{"formula": "reaction GeF(OH)(g) + e⁻ → GeF⁺(g) + OH(g) + 2e⁻", "xc": "CCSD(T)//ωB97X-D3(BJ)", "remark": "not checked against measurements", "thermodynamic threshold energy at 0 K [eV]": 12.15}
{"formula": "a-In-Zn-O (cation ratio In:Zn = 1:1)", "case": "Zn atom (bonded to 4 O; 3.43 Å from the defect) at an O vacancy holding one H (charge +1; as H on metal; the missing O was bonded to 4 In; nearest metals In at 2.1 Å, In at 2.1 Å, In at 2.4 Å, In at 2.5 Å and In at 3.6 Å)", "xc": "LAK on r2SCAN geometries", "remark": "such values missed their lab check; a learned potential made the glass", "⁶⁷Zn quadrupole coupling C_Q (eQV_zz/h) [MHz]": 14.1}
{"formula": "layered hexagonal Al₀.₇₅Sc₀.₂₅N alloyed with La (8.33% of the cation sublattice), flat layers imposed", "case": "wz (0001) in-plane lattice, ε_∥ = +1%, 1 SQS, Al₃₂Sc₁₂La₄N₄₈", "xc": "r2SCAN+rVV10", "remark": "not checked against measurements", "a lattice parameter [angstrom]": 3.325, "c-axis lattice parameter [angstrom]": 4.635}
{"formula": "Si-terminated fluorite NiSi2(111) roughened by 0.25 monolayer of its own atoms on random lattice sites", "case": "mean of 2 samples, cut with its top layer 0.78 Å above the next (Ni) layer, 151 Å² surface cell", "xc": "PBEsol + Boltzmann transport", "remark": "the same calculation in r2SCAN missed its lab check on pure metals", "degree of diffuse electron scattering, 1 - p (0 when purely specular)": 0.701, "surface-scattering contribution to the resistivity–thickness product per surface, thick-film limit [μΩ cm nm]": 19.84}
{"formula": "OH-terminated a-MoO₃ (4.1 OH/nm²) as a model for molybdenum native oxide", "case": "HfCl4 adsorbed on a full inhibitor layer of (dimethylamino)trimethylsilane (bound by SiMe3(NMe2) + H* → SiC3H9* + C2H7N; 2.7 per nm²), less one molecule per cell,, simulation cell cross-section 1.46 nm²", "xc": "optB88-vdW//r2SCAN+rVV10", "remark": "not checked against measurements; one patch of a glass that a learned potential made", "adsorption energy for molecular (undissociated) adsorption, negative if favourable [eV]": -1.28}
{"formula": "Si-O bond breaking by F⁻ (aqueous, SiO_xN_y cluster model SiF₃-OSi(NH₂)₃)", "case": "3 additional explicit H₂O, etchant at 1 mol L⁻¹, alternative pathway (associative) rather than the lowest found", "xc": "ωB97M-V/C-PCM//B3LYP-D4", "remark": "this method missed its lab check; rough, as a constrained structure stands in for a saddle", "ΔG‡ at 25 °C (maximum rise in G from the reactants or any prior minimum) [kJ mol⁻¹]": 53.7}
{"formula": "Mo-site Ta in free-standing 2H-MoS₂ single layer", "xc": "rev-vdW-DF2", "remark": "not checked against measurements", "zero-charge formation energy from bcc Ta and bcc Mo metals [eV]": -0.19}
{"formula": "wurtzite aluminum nitride", "sg": "P6₃mc", "xc": "r2SCAN+rVV10//rev-vdW-DF2", "remark": "on a k-mesh that can miss the band edges", "theoretical band-gap energy [eV]": 4.75, "experimental value": "band gap 6.02 eV (298 K, direct)"}
{"formula": "the aqueous cleavage of the Si-O bond of Si(CH3)3-OSiH3 (a cluster model of a low-k organosilicate) by F⁻ with NH4⁺", "case": "3 further explicit waters, etchant at 1 mol/L, its parts already together, associative path", "xc": "r2SCAN-D4/SMD//B3LYP-D4", "remark": "this method missed its lab check; the change with temperature is unreliable", "log10 of the reaction rate per bond in 1/s from the Eyring equation at 80 °C with the preassociated etchant complex at 1 M": -1.1}
{"formula": "amorphous InGaZnO_x (In/Ga/Zn molar ratio 3/2/1)", "case": "In atom (bonded to 5 O; 3.13 Å from the defect) at interstitial H (charge +1; as a hydroxyl; nearest metals In at 2.6 Å, Ga at 2.6 Å, In at 2.8 Å, In at 3.1 Å and In at 3.1 Å)", "xc": "r2SCAN meta-GGA", "remark": "such values missed their lab check, which had only other elements; a learned potential made the glass; includes a lasting rearrangement of the glass", "¹¹⁵In nuclear quadrupole coupling constant (C_Q) [MHz]": -206, "η (EFG)": 0.45}
{"formula": "rutile tin dioxide", "sg": "P4₂/mnm", "case": "tin vacancy (VSn), charge -2, spin 1, about Ci symmetry, nucleus: Sn with 6 O at 2.02 to 2.08 Å, 2.07 Å from the atom with the most spin, mean of 2 alike", "xc": "PBEsol on HSE06 geometries", "remark": "this charge is never the stable one; the isotropic part lacks core polarization", "¹¹⁹Sn isotropic hyperfine parameter [MHz]": 125, "¹¹⁹Sn dipolar hyperfine coupling T (A∥ = a_iso + 2T) [MHz]": 1.99}
{"formula": "T-phase (P42/nmc) Hf₀.₅Zr₀.₅O₂ (001) film with 4 layers of metal ions and vacuum on both sides", "case": "indexed on a 3.6 × 3.6 × 5.2 Å cell, Hf and Zr in alternate planes, in-plane lattice relaxed, with areas as cut, bare", "xc": "PBEsol on r2SCAN+rVV10 geometries", "remark": "not checked against measurements", "energy of the parent bulk crystal relative to the bulk monoclinic (P21/c) phase [meV per cation]": 106.7}
{"formula": "one Rh atom on free-standing pristine monolayer 1T-TiS2", "case": "where it lands", "xc": "r2SCAN+rVV10", "remark": "the spin state depends on the k-mesh", "m_Hirshfeld(Rh) [Bohr magnetons]": 0.00, "spin moment of the whole cell (N↑ − N↓) [Bohr magnetons]": 0}
{"formula": "a-HfO₂ surface after ligand exchange of 5.0 OH/nm² by Br, starting from 6.7 OH/nm²", "case": "reaction OH(surface) + HBr(g) → Br(surface) + H2O(g), 1.20 nm^2 surface supercell", "xc": "r2SCAN+rVV10", "remark": "not checked against measurements; a rebuilt layer, which a real surface needn't reach; one patch of a glass that a learned potential made", "average ΔE of reaction over the coverage range from zero to the present coverage [eV]": -0.28, "average ΔE of reaction over the coverage range from 3.3 per nm² to the present coverage [eV]": 0.12}
{"formula": "clean (-111)-oriented slab of monoclinic ZrO₂", "case": "1.33 nm^2 surface supercell", "xc": "r2SCAN+rVV10", "energy of the slab's highest occupied electronic state, with the vacuum level at zero [eV]": -6.88, "conduction band minimum of the slab relative to vacuum [eV]": -2.71}
{"formula": "Si(100)-(2×1), with one Cl on each dimer atom", "case": "reaction BCl3 → BCl2* + Cl* (opening one of the surface's Si-Si bonds), 1.18 nm² cell", "xc": "HSE06-D3(BJ)//r2SCAN+rVV10", "remark": "r2SCAN+rVV10 missed its lab check on barriers", "activation energy from the adsorbed state [eV]": 3.01, "transition-state energy relative to the separated reactants [eV]": 2.72}
{"formula": "fully strained (unrelaxed in-plane) epitaxial Pt layer on Zr(0001)", "xc": "DFT (PBEsol)", "remark": "the same calculation in r2SCAN+rVV10 missed its lab check on wetting", "formation energy per atom of monolayer 1 relative to the unstrained bulk metal (negative = wetting) [eV]": -1.02, "energy per atom to add ML 2, referenced to strain-free bulk metal [eV]": 1.03, "energy per atom to add ML 3, referenced to strain-free bulk metal [eV]": 0.47, "formation energy of the first monolayer per unit area, from the bulk metal and the bare substrate [J/m^2]": -1.87, "subsurface burial energy of the first monolayer, per atom (negative if burial is favored) [eV]": -0.01}
{"formula": "second transition state in the aqueous oxidation of the Si-Si bond of SiF2-Si on an edge of a ten-atom cage cut from silicon and capped with H, as on a (100) face (a cluster model of silicon) by H2O2", "case": "3 further explicit waters, etchant at 1 mol/L, multistep oxidation; at this point: Si-O forms, Si-Si breaks, O-O breaks and H transfer", "xc": "B3LYP-D4/C-PCM", "silicon–silicon separation along the bond to the leaving group [angstrom]": 2.477, "magnitude of the imaginary frequency ν‡ [cm⁻¹]": 255}
{"formula": "NH₃ + Si(OH)₃(OSiF₃) → SiF₃(NH₂) + Si(OH)₄ (in water)", "case": "non-ionized species at 1 mol·L⁻¹ in pure water, solvent not modeled explicitly", "xc": "DLPNO-CCSD(T)/CBS//B3LYP-D4 plus ωB97M-V/SMD solvation", "remark": "checked against only a few measurements", "reaction free energy at 25 °C [kJ mol⁻¹]": 34.6}
{"formula": "Cu(111) (clean surface)", "case": "surface Cu atom (bonded to 9 Cu, and to C of the adsorbate; 0.1 Å above the adsorbate-free surface's top heavy atom; one of 2 alike) beside intact adsorbed W(CO)6, θ = 1.14 nm⁻²", "xc": "r2SCAN on r2SCAN+rVV10 geometries", "remark": "at best metastable, as a reacted form is lower", "ground-state Bader charge of Cu [e]": 0.03, "Q_Bader of Cu (final state, incl. core-hole charge) [e]": 0.50}
{"formula": "MeNH2 adsorbed on bare Rh(111)", "case": "molecularly adsorbed at 1.01 per nm²", "xc": "r2SCAN+rVV10", "remark": "this method missed its lab check", "E_ad (negative values indicate attraction to the surface) [eV]": -1.50}
{"formula": "gaseous RuO2(NH2O)(OH)", "xc": "PW6B95-D3(BJ)//ωB97X-D3(BJ)", "E(triplet) − E(singlet) [kJ mol⁻¹]": 32.4}
{"formula": "Si₃H₈* + Cl* → SiH₃SiH₂SiH₂* + HCl* on the Si-terminated IrSi(011) surface (b < a < c)", "xc": "harmonic transition-state theory on optB88-vdW//rev-vdW-DF2", "remark": "the same calculation in rev-vdW-DF2 missed its lab check on barriers; only an estimate, as no saddle converged; further bonds break past the saddle", "lg(k_f/s⁻¹) at 200 °C, site-normalised, unit coverages": 6.6, "lg(k_f/s⁻¹) at 300 °C, site-normalised, unit coverages": 7.5, "lg(k_f/s⁻¹) at 400 °C, site-normalised, unit coverages": 8.1}
{"formula": "gaseous ZnMe(SiMe3)⁺", "case": "doublet, cation of: methyl(trimethylsilyl)zinc", "xc": "ωB97X-D3(BJ)", "Hirshfeld charge q(Zn) [e]": 0.53, "Hirshfeld partial charge on the methyl (Me) ligand [e]": 0.00, "Hirshfeld charge on the trimethylsilyl ligand [e]": 0.47, "Hirshfeld spin on Zn": 0.23, "Hirshfeld spin population of the methyl group": 0.27, "Hirshfeld spin population on the trimethylsilyl ligand": 0.50}